DFT results

LAK on r2SCAN geometries predicts that an O atom (bonded to 1 In and 2 Ga; 2.97 Å from the defect) at an O vacancy holding two H (charge +2; as one H on metal and a hydroxyl; the missing O was bonded to 1 In and 2 Ga; nearest metals Ga at 1.7 Å, In at 2.2 Å, Ga at 2.5 Å, Zn at 3.0 Å and Ga at 3.5 Å) in low-density amorphous InGaZnO4 (5.53 g/cm³) (remark: such values missed their lab check; a learned potential made the glass) has an electric quadrupole coupling constant C_Q of the O-17 nucleus of 3.55 MHz.